DFT results

With rev-vdW-DF2//r²SCAN+rVV10, we obtain for the reaction O-H* + HfCp2Cl2 → O-Hf(C5H5)Cl2* + CpH (HfCp2Cl2 = dichlorobis(cyclopentadienyl)hafnium) at a full inhibitor layer of bis(dimethylamino)dimethylsilane (bound by SiMe2(NMe2)2 + H* → SiC4H12N* + C2H7N; 2.1 per nm²), less one molecule per cell, on amorphous SiO2 with 4.1 OH per 100 Å² of surface (cell footprint 1.45 nm²) (remark: not checked against measurements; one patch of a glass that a learned potential made; the reference layer relaxed to a lower form; the slab has a lower form) an apparent activation energy relative to the separated reactants of 0.77 eV, an activation energy Ea referenced to the adsorbed state of 1.58 eV, a ΔE‡ shift of the TS level by the inhibitor (inhibited − uninhibited, best site on each) of 0.56 eV, a ΔE_rxn (separated reactants → adsorbed products) of -0.77 eV and a ΔE_rxn (separated reactants → separated products) of -0.36 eV.
With rev-vdW-DF2//r²SCAN+rVV10, we obtain for the reaction Ta(NtBu)(NMe2)3 → C10H26N4Ta* + H* (by C-H scission; Ta(NtBu)(NMe2)3 = (tert-butylimido)tris(dimethylamido)tantalum) at a full inhibitor layer of aniline (bound by aniline → C6H6N* + ½ H2; 1.9 per nm²) on bare Ru(0001) surface (cell footprint 1.57 nm²) (remark: not checked against measurements) an apparent activation energy relative to the separated reactants of -0.17 eV, an activation energy Ea referenced to the adsorbed state of 0.77 eV, a ΔE‡ shift of the TS level by the inhibitor (inhibited − uninhibited, best site on each) of 2.61 eV and a ΔE_rxn (separated reactants → adsorbed products) of -0.75 eV.
With rev-vdW-DF2//r²SCAN+rVV10, we obtain for the reaction O-H* + HfCp(OMe)3 → O-Hf(C5H5)(OMe)2* + MeOH (HfCp(OMe)3 = (cyclopentadienyl)trimethoxohafnium) at a full inhibitor layer of bis(dimethylamino)dimethylsilane (bound by SiMe2(NMe2)2 + H* → SiC4H12N* + C2H7N; 1.7 per nm²) on amorphous HfO2 with 6.7 OH per nm² (1.19 nm² cell) (remark: not checked against measurements; includes a rearrangement of the surface; one patch of a glass that a learned potential made; the top may be a constrained point on the way into the layer) an apparent activation energy relative to the separated reactants of 0.23 eV and a ΔE‡ shift of the TS level by the inhibitor (inhibited − uninhibited, best site on each) of 1.73 eV.
Calculations on the reaction [C2H3O2]* + Ru(EtCp)(NC4H4) → EtCp* + [C2H3O2]Ru(NC4H4) (Ru(EtCp)(NC4H4) = (ethylcyclopentadienyl)(pyrrolyl)ruthenium) at a full inhibitor layer of acetic acid (bound by AcOH + NH2* → C2H3O2* + NH3; 4.3 per nm²) on amorphous Si3N4 with surface densities of 4.3 NH2 and 4.3 NH per nm² (cell footprint 1.16 nm²) with HSE06-D3(BJ)//r²SCAN+rVV10 (remark: not checked against measurements; from a constrained structure, not a true saddle; its edge-sharing tetrahedra may be unusually reactive; one patch of a glass that a learned potential made; the slab has a lower form) yield an apparent activation energy relative to the separated reactants of 4.88 eV and an activation energy Ea referenced to the adsorbed state of 5.79 eV.
Calculations on the reaction [C5H7O2]* + Zr(NMe2)4 → NMe2* + [C5H7O2]Zr(NMe2)3* (Zr(NMe2)4 = tetrakis(dimethylamido)zirconium) at a full inhibitor layer of acetylacetone (enol) (bound by Hacac → C5H7O2* + ½ H2; 2.7 per nm²) on bare W(110) surface (cell footprint 1.48 nm²) with rev-vdW-DF2//r²SCAN+rVV10 (remark: not checked against measurements; a higher saddle may lie on the way) yield an apparent activation energy relative to the separated reactants of 2.44 eV and an activation energy Ea referenced to the adsorbed state of 3.09 eV.
With rev-vdW-DF2//r²SCAN+rVV10, we obtain for the reaction O-H* + MoO2Br2 → O-MoO2Br* + HBr at a full inhibitor layer of bis(dimethylamino)dimethylsilane (bound by SiMe2(NMe2)2 + H* → SiC4H12N* + C2H7N; 1.8 per nm²) on amorphous Al2O3 with 7.2 OH per nm² (1.11 nm² cell) (remark: not checked against measurements; an unconfirmed saddle; one patch of a glass that a learned potential made; the slab has a lower form) an apparent activation energy relative to the separated reactants of -0.16 eV, an activation energy Ea referenced to the adsorbed state of 0.86 eV and a ΔE‡ shift of the TS level by the inhibitor (inhibited − uninhibited, best site on each) of 0.59 eV.